First-principles data

r2SCAN+rVV10 gives trigonal Zr(HPO3)2 in P-3, #147 an exfoliation energy per unit area of 16.8 meV Å⁻², an energy cost per atom of exfoliating a layer of 39 meV atom⁻¹, a single-layer ionisation potential of 7.28 eV, an E_vac − E_CBM (monolayer) of 1.75 eV and a layer thickness between outermost atomic planes of 6.07 Å.

r2SCAN+rVV10 gives NiPd2Se6 in C2/m an exfoliation energy per unit area of 22.2 meV Å⁻², an energy cost per atom of exfoliating a layer of 84 meV atom⁻¹, an E_exf (lower-energy stacking) of 29.3 meV Å⁻² and a single-layer ionisation potential of 5.50 eV.

r2SCAN+rVV10 gives orthorhombic EuO(NO3) in Aem2, #39 an exfoliation energy per unit area of 18.2 meV Å⁻², an energy cost per atom of exfoliating a layer of 24 meV atom⁻¹, a single-layer ionisation potential of 7.33 eV, an E_vac − E_CBM (monolayer) of 7.22 eV and a net moment μ_net of the free-standing layer of 6 μB per formula unit.

r2SCAN+rVV10 predicts that monoclinic Ba4NiPd in C2/c, #15 has an exfoliation energy per unit area of 36.5 meV Å⁻², an energy cost per atom of exfoliating a layer of 174 meV atom⁻¹, a density of states D(E_F) of the free-standing layer of 0.61 per eV per atom, a single-layer work function Φ of 2.36 eV and a layer thickness between outermost atomic planes of 6.78 Å.

r2SCAN+rVV10 predicts that monoclinic ordered In0.5Ga0.5Bi in C2/m, #12 has an exfoliation energy per unit area of 45.2 meV Å⁻², an energy cost per atom of exfoliating a layer of 105 meV atom⁻¹, a density of states D(E_F) of the free-standing layer of 0.31 per eV per atom, a single-layer work function Φ of 4.34 eV and a layer thickness between outermost atomic planes of 9.81 Å.

r2SCAN+rVV10 predicts that trigonal Nb3TeBr4Cl3 in P3m1, #156 has an exfoliation energy per unit area of 13.3 meV Å⁻², an energy cost per atom of exfoliating a layer of 53 meV atom⁻¹, a ΔV_vac across the monolayer of 0.20 eV and a layer thickness between outermost atomic planes of 3.69 Å.

r2SCAN+rVV10 gives triclinic IrV2S6 in P-1, #2 an exfoliation energy per unit area of 21.0 meV Å⁻², an energy cost per atom of exfoliating a layer of 65 meV atom⁻¹ and an E_exf (lower-energy stacking) of 21.8 meV Å⁻².

r2SCAN+rVV10 gives orthorhombic Hg(NH2)Cl in Pmma, #51 an exfoliation energy per unit area of 35.9 meV Å⁻², an energy cost per atom of exfoliating a layer of 106 meV atom⁻¹, a single-layer ionisation potential of 5.85 eV and an E_vac − E_CBM (monolayer) of 3.03 eV.

r2SCAN+rVV10 gives hexagonal ordered Ba0.5Sr0.5Cu in P63mc, #186 an exfoliation energy per unit area of 43.2 meV Å⁻², an energy cost per atom of exfoliating a layer of 176 meV atom⁻¹, a density of states D(E_F) of the free-standing layer of 0.71 per eV per atom, a ΔV_vac across the monolayer of 0.14 eV and a layer thickness between outermost atomic planes of 4.05 Å.

r2SCAN+rVV10 predicts that rhombohedral Ba4O3 in R-3m, #166 has an exfoliation energy per unit area of 68.2 meV Å⁻², an energy cost per atom of exfoliating a layer of 130 meV atom⁻¹, a density of states D(E_F) of the free-standing layer of 0.39 per eV per atom, a single-layer work function Φ of 3.54 eV and a layer thickness between outermost atomic planes of 9.24 Å.

r2SCAN+rVV10 gives orthorhombic Gd3BiO4Br4 in Amm2, #38 an exfoliation energy per unit area of 19.6 meV Å⁻², an energy cost per atom of exfoliating a layer of 49 meV atom⁻¹, a ΔV_vac across the monolayer of 0.55 eV, a layer thickness between outermost atomic planes of 5.62 Å and a relaxation strain of the exfoliated layer of -0.5 %.

r2SCAN+rVV10 predicts that monoclinic Ta2MoS6 in Cm, #8 has an exfoliation energy per unit area of 23.5 meV Å⁻², an energy cost per atom of exfoliating a layer of 73 meV atom⁻¹, a density of states D(E_F) of the free-standing layer of 0.41 per eV per atom, a single-layer work function Φ of 6.12 eV and a layer thickness between outermost atomic planes of 3.10 Å.

r2SCAN+rVV10 gives tetragonal GdBiO2I2 in P4mm, #99 an exfoliation energy per unit area of 17.3 meV Å⁻², an energy cost per atom of exfoliating a layer of 46 meV atom⁻¹ and a ΔV_vac across the monolayer of 0.45 eV.

r2SCAN+rVV10 predicts that monoclinic Nb2PtSe4S2 in C2/m, #12 has an exfoliation energy per unit area of 23.6 meV Å⁻², an energy cost per atom of exfoliating a layer of 82 meV atom⁻¹, a density of states D(E_F) of the free-standing layer of 0.15 per eV per atom, a VB–CB overlap (monolayer) of 0.70 eV and a single-layer work function Φ of 5.40 eV.

r2SCAN+rVV10 predicts that CaNi in P63/mmc has an exfoliation energy per unit area of 55.8 meV Å⁻², an energy cost per atom of exfoliating a layer of 185 meV atom⁻¹, a density of states D(E_F) of the free-standing layer of 0.66 per eV per atom, a single-layer work function Φ of 3.02 eV and a net moment μ_net of the free-standing layer of 0.36 μB per formula unit.

r2SCAN+rVV10 gives monoclinic SrCl2·2H2O in C2/c, #15 an exfoliation energy per unit area of 35.9 meV Å⁻², an energy cost per atom of exfoliating a layer of 84 meV atom⁻¹, a single-layer ionisation potential of 6.89 eV, an E_vac − E_CBM (monolayer) of 1.48 eV and a layer thickness between outermost atomic planes of 4.25 Å.

r2SCAN+rVV10 gives orthorhombic AgSb in Cmcm, #63 an exfoliation energy per unit area of 48.3 meV Å⁻², an energy cost per atom of exfoliating a layer of 152 meV atom⁻¹, a density of states D(E_F) of the free-standing layer of 0.31 per eV per atom, a single-layer work function Φ of 4.57 eV and a layer thickness between outermost atomic planes of 4.60 Å.

r2SCAN+rVV10 gives CaPS4 in P-1 an exfoliation energy per unit area of 13.6 meV Å⁻², an energy cost per atom of exfoliating a layer of 57 meV atom⁻¹, a single-layer ionisation potential of 6.69 eV and an E_vac − E_CBM (monolayer) of 3.96 eV.

r2SCAN+rVV10 predicts that Ni2CoSe6 in C2/m has an exfoliation energy per unit area of 26.1 meV Å⁻², an energy cost per atom of exfoliating a layer of 94 meV atom⁻¹, an exfoliation energy of the unrelaxed monolayer of 34.2 meV Å⁻², an E_exf (lower-energy stacking) of 33.0 meV Å⁻² and a density of states D(E_F) of the free-standing layer of 0.26 per eV per atom.

r2SCAN+rVV10 gives rhombohedral PtSe2 in R-3m, #166 an exfoliation energy per unit area of 21.1 meV Å⁻², an energy cost per atom of exfoliating a layer of 84 meV atom⁻¹ and an E_exf (lower-energy stacking) of 22.2 meV Å⁻².

r2SCAN+rVV10 predicts that monoclinic SbP in C2/m, #12 has an exfoliation energy per unit area of 25.0 meV Å⁻², an energy cost per atom of exfoliating a layer of 118 meV atom⁻¹, a density of states D(E_F) of the free-standing layer of 0.12 per eV per atom, a single-layer work function Φ of 4.60 eV and a layer thickness between outermost atomic planes of 2.70 Å.

r2SCAN+rVV10 gives triclinic C22H24La2O16 in P-1, #2 an exfoliation energy per unit area of 23.0 meV Å⁻², an energy cost per atom of exfoliating a layer of 25 meV atom⁻¹, a single-layer ionisation potential of 6.49 eV and an E_vac − E_CBM (monolayer) of 2.59 eV.

r2SCAN+rVV10 gives monoclinic Ba4PtN in C2/m, #12 an exfoliation energy per unit area of 40.0 meV Å⁻², an energy cost per atom of exfoliating a layer of 212 meV atom⁻¹, a density of states D(E_F) of the free-standing layer of 0.84 per eV per atom, a single-layer work function Φ of 2.84 eV and a layer thickness between outermost atomic planes of 3.19 Å.

r2SCAN+rVV10 gives orthorhombic GaAlS3 in Cmc21, #36 an exfoliation energy per unit area of 17.9 meV Å⁻², an energy cost per atom of exfoliating a layer of 38 meV atom⁻¹, a single-layer ionisation potential of 7.10 eV and an E_vac − E_CBM (monolayer) of 3.71 eV.